Computed values

crystal & system & method & remark & in-plane surface stress τ in the direction of the 5.22 Å cell vector (positive in tension) [N/m] & surface stress τ transverse to the 5.22 Å unit-cell edge (τ > 0 tensile) [N/m] & shear surface stress along the 5.22 Å cell edge (absolute value) [N/m] \\
\hline
Pca2_1 HfO$_2$ (011) slab in vacuum (8 cation layers) & polar axis: c, cell area: 37 Å², adsorbed H$_2$O: 4 per face, H⁺ moved from positive to negative face: 1 & r²SCAN+rVV10 & not checked against measurements & -1.18 & 0.38 & 0.18 \\